DFT results

Cd1 Hg1 S4 Zn2 (space group No. 42)
functional: GGA-PBEsol
computed bandgap energy: 0.9 eV

Br2 Fe2 O4 Sr3 (space group No. 139)
functional: HSE
remark: doubtful: the run may have ended in a false, metastable or unconverged electronic or spin state
computed bandgap energy: 0.0 eV

Al1 As1 B3 N3 (space group No. 187)
functional: r²SCAN-L
computed bandgap energy: 0.0 eV

Ba2BiBr (space group R-3m), -3% biaxial strain in the (0001) plane, other dimensions held
functional: HSE
computed bandgap energy: 1.2 eV

Ca2 Cu1 P2 Pd1 (space group No. 187), +2% biaxial strain in the (0001) plane
functional: OFR2
computed bandgap energy: 0.0 eV

Al5 Ga2 Sb7 (space group No. 160)
functional: HSE
computed bandgap energy: 1.3 eV

γ-TiCu (space group No. 129), +0.75% shear strain between [110] and [001]
functional: HSE12s
computed bandgap energy: 0.0 eV

carbon dioxide (space group No. 180)
functional: GW (G0W0 from HSE06)
computed bandgap energy: 10.2 eV

n-butane (C$_4$H$_{10}$), -3.6% biaxial strain in the (001) plane
functional: SCAN0
computed bandgap energy: 9.5 eV

Ba2 Pd2 S3 Se1 (space group No. 5)
functional: HSE12
computed bandgap energy: 1.7 eV

GaAlN2 (space group Cm)
functional: HSE06@PBE
computed bandgap energy: 4.3 eV

Cd3 Mg1 Se1 Te3 (space group No. 38)
functional: HSEsol
computed bandgap energy: 1.4 eV